Calculated properties

Formula  Space group  System  Theory  Atomic volume [Å^3/atom]
Ni$_{3}$Si$_{4}$  C2/m  +2.4% biaxial strain parallel to (010)  SevenNet-l3i5 (machine-learned potential)  13
PbAl$_{2}$ZrO$_{6}$  Amm2  -  r²SCAN  11